Simulation summary

formula, symmetry, case, method, magnetic moment [μB/atom]
Zr2NiZn3, -, "(10-10) film, about 9 Å thick (on the ordered crystal's own axes), with Hg for the outermost Zn", HSE12, 0.3
NiAlS2, "I-42d, No. 122", "(110) face, 5.5 Å thick film", mBEEF, 0.2